DFT results

| formula | space group | functional | absorption of a small sphere in water (400 to 700 nm) [μm²/μm³] | absorption of a small sphere in water (700 to 1350 nm) [μm²/μm³] |
|---|---|---|---|---|
| SrMg5In6 | #65 | r2SCAN meta-GGA | 11 | 2.1 |
| AgGa2 | I4/mcm | r2SCAN meta-GGA | 7.9 | 2.0 |